Computed values

Q: What does RPBE on r²SCAN geometries give for a Sc$_\text{Ti}$ center in RuTi [Pm$\bar{3}$m, no. 221] (remark: not checked against measurements)?
A: The Sc impurity formation energy, referenced to bulk Sc and bulk Ti is 0.28 eV.

Task: estimate the DFT (r2SCAN) result for cobalt interstitial in amorphous MgAl$_2$O$_4$ (defect charge 0, energetically preferred site of each cell, arithmetic mean over cells) (remark: not checked against measurements; a learned potential made the glass).
Answer: solution energy referenced to bulk Co 3.09 eV and insertion energy relative to an isolated Co atom -1.54 eV

Task: estimate the r²SCAN+rVV10 on rescaled r²SCAN geometries result for the bound I–vacancy pair, with the vacancy on the Ti site, in titanium trialuminide [I4/mmm, no. 139] (I with 3 Ti and 9 Al neighbors, one Al leaving its site to form the antisite Al_Ti, incl. vacancy formation, μ_I from HI consumed and H$_2$ released, μ_Ti from pure Ti) (remark: not checked against measurements).
Answer: solution energy E$_{sol}$ excluding zero-point energy 4.53 eV and solution energy E$_{sol}$ with r²SCAN ZPE 4.55 eV

Task: estimate the DFT (r2SCAN) result for interstitial Fe in Zr [P63/mmc] (remark: not checked against measurements).
Answer: solution energy of Fe relative to bulk Fe 1.54 eV

Task: estimate the optB86b-vdW on r²SCAN geometries result for a Be$_\text{Ta}$ center in Ta$_4$N$_5$ [I4/m, no. 87] (element-rich limits at μ$_i$ = μ$_i$(pure element) or where a vacancy formation energy reaches zero, other compounds neglected) (remark: not checked against measurements).
Answer: solution energy of Be under Ta-rich conditions, relative to bulk Be 1.51 eV and solution energy of Be under N-rich conditions, relative to bulk Be -1.04 eV

Task: estimate the RPBE on r²SCAN geometries result for Be on C's site in NbC [Fm-3m] (remark: not checked against measurements; the ideal crystal is unstable in this method).
Answer: heat of solution of beryllium (references: bulk Be, diamond-phase carbon) 1.45 eV

Q: What does optB86b-vdW on r²SCAN geometries give for Fe on Nb's site in Nb4N3 [I4/mmm] (the lowest of the inequivalent sites, rich limits set by the pure elements or spontaneous vacancies, ignoring other compounds) (remark: not checked against measurements)?
A: The solution energy of Fe under Nb-rich conditions, relative to bulk Fe is 2.22 eV and the solution energy of Fe under N-rich conditions, relative to bulk Fe is 0.20 eV.

Q: What does PBEsol on r²SCAN geometries give for interstitial Na in TaC [Fm-3m] (remark: not checked against measurements)?
A: The solution energy of Na relative to bulk Na is 11.31 eV.

Q: What does PBEsol on r²SCAN geometries give for a La$_\text{Ir}$ center in IrAl [Pm$\bar{3}$m, no. 221] (remark: not checked against measurements; may not be converged with the cell's size)?
A: The La impurity formation energy, referenced to bulk La and bulk Ir is 5.92 eV.

Q: What does HSE06 on r²SCAN geometries give for an extra Ir atom in amorphous Y2O3 (charge -1, Fermi level at mid-gap, mean over cells' lowest sites) (remark: not checked against measurements; a learned potential made the glass)?
A: The insertion energy relative to an isolated Ir atom is -3.13 eV.

Q: What does RPBE on rescaled r²SCAN geometries give for the bound Br–vacancy pair, with the vacancy on the W site, in tungsten carbide [P$\bar{6}$m2, no. 187] (6 C and 2 W around Br, counting W vacancy formation relative to pure W, Br supplied by HBr with loss of H$_2$) (remark: not checked against measurements)?
A: The solution energy E$_{sol}$ excluding zero-point energy is 9.80 eV and the solution energy E$_{sol}$ with r²SCAN ZPE is 9.80 eV.

Task: estimate the HSE06 on r²SCAN geometries result for rhodium interstitial in amorphous GeO$_2$ (defect charge 0, energetically preferred site of each cell, arithmetic mean over cells) (remark: not checked against measurements; a learned potential made the glass).
Answer: insertion energy relative to an isolated Rh atom -2.57 eV

Q: What does RPBE on r²SCAN geometries give for yttrium interstitial in amorphous Ta$_{39}$Al$_{14}$N$_{47}$ (initially placed in the largest voids and relaxed, averaged over sites) (remark: not checked against measurements; a learned potential made the glass)?
A: The solution energy referenced to bulk Y is -0.31 eV.

Q: What does PBEsol on r²SCAN geometries give for a Zn$_\text{Mo}$ center in molybdenum monocarbide [P$\bar{6}$m2, no. 187] (remark: not checked against measurements)?
A: The Zn impurity formation energy, referenced to bulk Zn and bulk Mo is 4.28 eV.

Task: estimate the RPBE on r²SCAN geometries result for Ir on Si's site in CoSi2 [Fm-3m] (rich limits set by the pure elements or spontaneous vacancies, ignoring other compounds) (remark: not checked against measurements).
Answer: solution energy of Ir under Co-rich conditions, relative to bulk Ir 0.08 eV and solution energy of Ir under Si-rich conditions, relative to bulk Ir 0.70 eV

Task: estimate the r²SCAN+rVV10 on r²SCAN geometries result for an extra Sb atom in amorphous AlN (charge -1, Fermi level at mid-gap, mean over cells' lowest sites) (remark: not checked against measurements; a learned potential made the glass).
Answer: solution energy referenced to bulk Sb 3.76 eV and insertion energy relative to an isolated Sb atom 0.97 eV

Task: estimate the PBEsol on r²SCAN geometries result for a Ti$_\text{Si}$ center in iridium monosilicide [Pnma, no. 62] (remark: not checked against measurements).
Answer: Ti impurity formation energy, referenced to bulk Ti and bulk Si 0.67 eV

Task: estimate the optB86b-vdW on r²SCAN geometries result for a Ge$_\text{C}$ center in hafnium carbide [Fm$\bar{3}$m, no. 225] (remark: not checked against measurements).
Answer: heat of solution of germanium (references: bulk Ge, diamond-phase carbon) 3.34 eV

Q: What does PBEsol on r²SCAN geometries give for a Cd$_\text{Ti}$ center in titanium diboride [P6/mmm, no. 191] (remark: not checked against measurements; may not be converged with the cell's size)?
A: The Cd impurity formation energy, referenced to bulk Cd and bulk Ti is 6.89 eV.

Task: estimate the r²SCAN+rVV10 on r²SCAN geometries result for an extra La atom in amorphous Si4O5N2 (charge +1, Fermi level at mid-gap, mean over cells' lowest sites) (remark: not checked against measurements; a learned potential made the glass).
Answer: solution energy referenced to bulk La -3.10 eV and insertion energy relative to an isolated La atom -7.32 eV

Q: What does PBE0-D3(BJ) on r²SCAN+rVV10 geometries give for one NH3 molecule in silicon-rich hydrogenated amorphous silicon nitride (SiN:H) with 13% H (modelled as Si52N56H16) (at one cell's lowest site, centred 1.93 Å from the nearest atom of the undisturbed glass, closest contact N to H 1.88 Å) (remark: not checked against measurements; the glass is a bond-switching model; for the intact gas, which may also react with the glass)?
A: The gas insertion energy E$_{ins}$ (w.r.t. the free gas, negative for binding) is -0.65 eV.

Task: estimate the PBEsol on r²SCAN geometries result for a Bi$_\text{Mo}$ center in molybdenum disilicide [I4/mmm, no. 139] (element-rich limits at μ$_i$ = μ$_i$(pure element) or where a vacancy formation energy reaches zero, other compounds neglected) (remark: not checked against measurements; may not be converged with the cell's size).
Answer: solution energy of Bi under Mo-rich conditions, relative to bulk Bi 7.77 eV and solution energy of Bi under Si-rich conditions, relative to bulk Bi 5.96 eV

Q: What does PBEsol on r²SCAN geometries give for Pd on Ir's site in IrO2 [P42/mnm] (rich limits set by the pure elements or spontaneous vacancies, ignoring other compounds) (remark: not checked against measurements)?
A: The solution energy of Pd under Ir-rich conditions, relative to bulk Pd is 1.31 eV and the solution energy of Pd under O-rich conditions, relative to bulk Pd is -1.35 eV.

Task: estimate the RPBE on r²SCAN geometries result for Cu on Ta's site in Ta4N3 [I4/mmm] (vacancy-ordered rock-salt structure, the lowest of the inequivalent sites) (remark: not checked against measurements).
Answer: Cu impurity formation energy, referenced to bulk Cu and bulk Ta 1.51 eV

Q: What does DFT (r2SCAN) give for an extra Ni atom in amorphous HfSiO4 (charge 0, mean over cells' lowest sites) (remark: not checked against measurements; a learned potential made the glass)?
A: The solution energy referenced to bulk Ni is 1.82 eV and the insertion energy relative to an isolated Ni atom is -2.77 eV.

Q: What does RPBE on r²SCAN geometries give for a Sn$_\text{Pd}$ center in palladium silicide [P$\bar{6}$2m, no. 189] (lowest-energy inequivalent site, rich limits bounded by the elemental phases or spontaneous vacancy formation, competing compounds not considered) (remark: not checked against measurements)?
A: The solution energy of Sn under Pd-rich conditions, relative to bulk Sn is 1.26 eV and the solution energy of Sn under Si-rich conditions, relative to bulk Sn is 0.27 eV.

Task: estimate the DFT (r2SCAN) result for a Na$_\text{Al}$ center in vanadium aluminum carbide [P6$_3$/mmc, no. 194] (remark: not checked against measurements).
Answer: Na impurity formation energy, referenced to bulk Na and bulk Al 3.16 eV

Task: estimate the DFT (r2SCAN) result for an Ag$_\text{Ru}$ center in ruthenium monosilicide [Pm$\bar{3}$m, no. 221] (remark: not checked against measurements; may not be converged with the cell's size).
Answer: Ag impurity formation energy, referenced to bulk Ag and bulk Ru 4.22 eV

Q: What does RPBE on rescaled r²SCAN geometries give for the bound P–vacancy pair, with the vacancy on the Al site, in cobalt aluminide [Pm$\bar{3}$m, no. 221] (P coordinated by 8 Co and 6 Al, vacancy formation energy included, P referenced to P2 gas and removed Al to elemental Al) (remark: not checked against measurements; run without spin, though r2SCAN would give the crystal moments)?
A: The solution energy E$_{sol}$ excluding zero-point energy is 0.25 eV and the solution energy E$_{sol}$ with r²SCAN ZPE is 0.28 eV.

Task: estimate the RPBE on r²SCAN geometries result for an In$_\text{Ta}$ center in tantalum diboride [P6/mmm, no. 191] (remark: not checked against measurements).
Answer: In impurity formation energy, referenced to bulk In and bulk Ta 5.40 eV

Task: estimate the r²SCAN+rVV10 on rescaled r²SCAN geometries result for the bound O–vacancy pair, with the vacancy on the C site, in titanium carbide [Fm$\bar{3}$m, no. 225] (O uptake from H$_2$O with H$_2$ evolution, at a site bordered by 6 Ti, counting the cost of creating the vacancy by moving one C to its elemental phase) (remark: not checked against measurements).
Answer: solution energy E$_{sol}$ excluding zero-point energy -2.12 eV and solution energy E$_{sol}$ with r²SCAN ZPE -2.34 eV

Task: estimate the DFT (r2SCAN) result for C trapped at a vacancy of N in V2N [P-31m] (the lowest of the inequivalent N sites, C next to 6 V, including the vacancy's formation, C taken from CH4 with release of H2, removed N referred to the pure element) (remark: not checked against measurements).
Answer: solution energy E$_{sol}$ excluding zero-point energy 2.66 eV and heat of solution with zero-point correction 2.12 eV